DFT results

a vacuum-separated Hf0.5Zr0.5O2 (101) slab containing 7 cation planes and constructed from the nonpolar orthorhombic structure (space group Pbcn) (indexed on a 4.9 × 5.7 × 5.2 Å cell, Hf and Zr in alternate planes, bare) was studied in one-shot HSE06 on r2SCAN+rVV10 orbitals and geometries (remark: this method missed its lab check; the k-mesh can miss a band edge), where its mean bulk-based ionization potential (IP) of the top and bottom surfaces equals 7.82 eV.
a free-standing (100) slab of monoclinic (P21/c) ZrO2 with 6 cation layers (at -3% biaxial strain, bare) was studied in HSE06 on r2SCAN+rVV10 geometries (remark: not checked against measurements; the k-mesh can miss a band edge), where its energy from the valence band maximum to the vacuum level (average of both surfaces) equals 8.26 eV, its mean electron affinity of the two faces equals 2.93 eV and its theoretical bandgap energy (counting any surface states) equals 5.3 eV.
the 10-cation-layer rutile (P42/mnm) TiO2(001) slab in vacuum (2×2 cell, with 2 NH3 taken up on each face per 84 Å² cell) was studied in r2SCAN+rVV10 (remark: the same calculation in HSE06 missed its lab check; sensitive to the arrangement of H; the k-mesh can miss a band edge), where its mean bulk-based ionization potential (IP) of the top and bottom surfaces equals 5.36 eV.
Within r2SCAN+rVV10, a free-standing (001) slab of monoclinic (P21/c) HfO2 with 2 cation layers (bare) (remark: not checked against measurements; it may have no barrier to the lower form; only metastable; the k-mesh can miss a band edge) is found to have an IP (surface with the higher vacuum level) of 7.23 eV, an ionisation energy I measured to the lower of the slab's two vacuum levels of 7.21 eV, an electron affinity Eea of the termination with the higher vacuum energy of 3.34 eV, an EA (lower-vacuum-level face) of 3.32 eV and a theoretical bandgap energy (counting any surface states) of 3.9 eV.